Calculated properties

HSE06 ΔSCF on r²SCAN+rVV10 geometries gives a surface Ti atom (bonded to 5 O, and to O of the adsorbate; 0.7 Å below the adsorbate-free surface's top heavy atom) beside intact adsorbed EtOH on clean (101) face of TiO2 in the anatase structure (coverage 0.86 per nm²) (remark: less sure for a transition metal in a compound) a Ti 2p3/2 binding energy shift relative to the substrate peak of 0.03 eV.